Computed values

Within SevenNet-l3i5+D3(BJ) (machine-learned potential), Y6TaNbO14 in C2/m (-0.75% biaxial strain in the (010) plane) is found to have a strain energy E$_{s}$ of 1.505 meV/atom and a ⟨σ$_{∥}$⟩ (tension positive) of -2.425 GPa.
AuBr in P4$_{2}$/ncm, #138 (under uniaxial strain of -3% in the [100] direction) was studied in PBE+D3(BJ), where its strain energy E$_{s}$ equals 1.096 meV/atom and its tension-positive uniaxial stress equals -0.431 GPa.
Within DFT (PBEsol), Na$_{4}$H$_{3}$F in P4/mmm, #123 (+1.5% shear, axes [110] and [001]) is found to have a strain energy E$_{s}$ of 0.143 meV/atom and a shear stress σ$_{s}$ of 0.349 GPa.
Within PET-MAD-S 1.6 (machine-learned potential), LaHO$_{2}$ in P2$_{1}$/m, #11 ((001) biaxial strain, ε$_{∥}$ = -4.5%, ε$_{⊥}$ = 0) is found to have a strain energy E$_{s}$ of 35.34 meV/atom and a ⟨σ$_{∥}$⟩ (tension positive) of -10.38 GPa.
Within DFT (PBE), SiO2 in P6222 (+1% uniaxial strain along [0001], other dimensions held) is found to have a strain energy E$_{s}$ of 0.665 meV/atom and a tension-positive uniaxial stress of 1.920 GPa.
Within DFT (PBEsol), Cu$_{2}$ScAlO$_{4}$ in P$\bar{6}$m2, #187 (ε$_{biax}$ = -1.5% in the (11$\bar{2}$0) plane) is found to have a strain energy E$_{s}$ of 6.497 meV/atom and a ⟨σ$_{∥}$⟩ (tension positive) of -6.017 GPa.
Within r2SCAN meta-GGA, Pd6GeSi2 in P-62m (+1% biaxial strain in the (0001) plane) (remark: doubtful) is found to have a strain energy E$_{s}$ of 0.786 meV/atom.
Within PET-OMat-S (machine-learned potential), a freestanding sheet of Sn$_{3}$S$_{4}$Se$_{2}$ (under an in-plane biaxial strain of +0.5%) is found to have a strain energy E$_{s}$ of 0.495 meV/atom and an average in-plane stress σ$_{2D}$ (+ tensile, − compressive) of 0.386 N/m.